4H-SiC [P63mc], under -1.6% of biaxial strain in the (0001) plane by DFT-PBEsol → a 3.030 Å, unit cell dimension c 10.12 Å [measured: unstrained SiC (4H, P63mc): a = 3.073, c = 10.05 Å]
MgCO3 [Pnma] by SevenNet-0 (machine-learned potential) → heat of formation -2.06 eV/atom [measured: MgCO3 (magnesite, R-3c): formation enthalpy -1095.8 kJ/mol (298.15 K)]
ordered K0.5Rb0.5Au [Fm-3m] by DFT-PBE → heat of formation -0.28 eV/atom
LaAlH6 [R-3m], (11-20) surface, 12.9 Å film by HSE06@PBE → electron affinity 2.63 eV
Li3AgCl3Br(1 0 0) surface [I4mm], 10.3 Å thick film by HSE06@PBE → ionization potential (IP) 7.02 eV
AuBeSb [Cmc21], neutral Be-on-Au antisite, 24-atom cell by DFT-PBEsol → average outward displacement of the defect's nearest neighbors -0.055 Å, largest displacement of a host atom 0.212 Å
tetragonal LaC2(0 0 1) surface, 16.3 Å thick film by DFT (LDA) (remark: doubtful: it includes the strain energy of another functional's geometry) → surface formation energy 1.09 J/m²
CuFeTi2O6 [R3] by DFT-PBEsol → maximum local spin moment 3.601 μ_B